Computed values

r²SCAN with semicore states predicts that an O atom (bonded to 2 In, 1 Ga and 1 Zn at 1.85 to 2.30 Å) in amorphous phase of In-Ga-Zn-O with 2:1:2 cation stoichiometry (pristine structure from quench run 5) (remark: such values missed their lab check; a learned potential made the glass) has a ¹⁷O NMR quadrupolar coupling parameter C_Q of -3.49 MHz. r²SCAN on r²SCAN+rVV10 geometries gives an unsupported 6-cation-layer ZrO$_{2}$ ($\bar{1}$11) slab cleaved from the monoclinic P21/c phase (bare, Hf_Zr doping, 1 per 44 Å² cell, dopants in the topmost cation layer) (remark: not checked against measurements) a solution energy (taking up monoclinic HfO2 and giving off monoclinic ZrO2) of 0.073 eV per Hf and a doping-induced change in the vacuum level difference (dopant-side surface minus opposite surface) of 0.05 eV. HSE predicts that Ca on Al's site next to F on O's site in alpha-Al2O3 [R-3c] (charge +2, spin 1, about C1 symmetry, nucleus: Al with 6 O at 1.80 to 2.04 Å, 6.44 Å from the atom with the most spin) has a ²⁷Al C$_{Q}$ of 5.47 MHz, an asymmetry parameter of the electric-field-gradient (EFG) tensor of 0.32, an integrated spin magnetization in the atom's Voronoi volume of -0.007 electrons, a s contribution to the site's PAW-sphere spin magnetisation of -0.002 electrons, a N$_{p}$↑ − N$_{p}$↓ in the atom's PAW sphere of -0.003 electrons and a N$_{d}$↑ − N$_{d}$↓ in the atom's PAW sphere of -0.002 electrons. optB88-vdW on rev-vdW-DF2 geometries predicts that an ordered monolayer of the carboxylic acid C7H6O2 (R-COOH → RCOO* + ½ H2, R = phenyl) on bare ZrN(100) (3.82 molecules per nm², 2 per cell) (remark: not checked against measurements; noisy by about 0.05 eV) has a surface work function prior to functionalisation of 2.70 eV. PBEsol ΔSCF on HSE06 geometries predicts that a Si atom (bonded to 2 Si at 2.33 to 2.35 Å and 2 Ge at 2.39 to 2.42 Å; 3.9 Å from the defect's centre; 4.8 Å into the Si0.5Ge0.5 from the interface) at a Si vacancy (charge 0; 7.7 Å into the Si0.5Ge0.5 from the interface) in a stack of coherent epitaxial Si$_{0.5}$Ge$_{0.5}$ film on Si(001) (remark: atoms' shifts narrowly missed their lab check; one small model of the interface; the frozen core made Si's shifts 12% too large in test molecules) has a Si 2p core-level shift relative to the same atom in the defect-free structure of -0.17 eV, an initial-state part of the defect-induced Si 2p BE shift (same atom, with vs. without the defect) of -0.09 eV and a final-state component of the Si 2p CLS vs. the same atom in the defect-free cell of -0.08 eV. PBEsol on HSE06 geometries predicts that $\mathrm{Be_{C}}$ in cubic diamond (C) (charge 0, spin 1, about Cs symmetry, nucleus: C with 4 C at 1.53 to 1.55 Å, 2.41 Å from the atom with the most spin, mean of 6 alike) has a carbon-13 contact hyperfine coupling of 7.04 MHz, a dipolar ¹³C hyperfine coupling constant T (A∥ = a$_{iso}$ + 2T) of 2.37 MHz and an integrated spin magnetization in the atom's Voronoi volume of 0.034 electrons. PBEsol on rescaled r²SCAN geometries (VASP) gives substitutional O on the C site at the (4,4) quadruple Shockley stacking fault on the (0001) plane in SiC [P6$_{3}$mc] (4H structure, Zhdanov indices listed towards the silicon face, 0 charge state, its cubic site in the unfaulted crystal taken as zero) (remark: not checked against measurements; a lower structure may be missing) a site energy at 0.9 Å from the fault center toward the cation face (hexagonal stacking) of -0.029 eV, an E$_{site}$ (cubic stacking, 1.6 Å from the fault midplane toward the anion face) of -0.342 eV and a segregation energy in a cubic-stacked layer 3.5 Å from the fault centre towards the cation face of -0.459 eV. r²SCAN molecular dynamics predicts that the recoil ejection of Cl from the surface of hydroxylated monoclinic HfO2(001), with 7.6 bridging OH per nm², then modified (added HCl: 5.7 per nm²) (kick along the outward normal to the Cl atom, which has no covalent bonds to the surface and is outermost, 1.06 nm² cell at 0 K, one trajectory after a recoil of 5.597 eV) has a ΔE$_{pot}$ at 10.3 fs of 0.49 eV, a ΔE$_{pot}$ at 19.3 fs of 1.12 eV, a ΔE$_{pot}$ at 29.8 fs of 1.80 eV, a ΔE$_{pot}$ at 41.8 fs of 2.41 eV and a ΔE$_{pot}$ at 55.3 fs of 2.91 eV.